First-principles data

formula; system; theory; remark; result
a free-standing (101) film of 6 cation layers cut from tetragonal (P42/nmc) ZrO2; indexed on a 3.6 × 3.6 × 5.2 Å cell, 1×2 cell, bare, doped with 2 Y for Zr and 1 O vacancy per 91 Å² cell, dopants in the middle layers; LDA on r2SCAN+rVV10 geometries; not checked against measurements; "dissolution energy of bixbyite Y₂O₃ with displaced host cations forming monoclinic ZrO₂ 0.045 eV per Y; magnitude of the doping-induced change in the vacuum-level step 0.20 eV"
isolated slab with 6 metal-atom layers built from bulk P21/c Hf₀.₅Zr₀.₅O₂ in the (1̄11) orientation; Hf and Zr in alternate planes, bare, doped with 2 Y for Hf and 1 O vacancy per 44 Å² cell, dopants in the middle layers; r2SCAN on r2SCAN+rVV10 geometries; not checked against measurements; "dissolution energy of bixbyite Y₂O₃ with displaced host cations forming monoclinic HfO₂ 0.757 eV per Y; magnitude of the doping-induced change in the vacuum-level step 0.43 eV"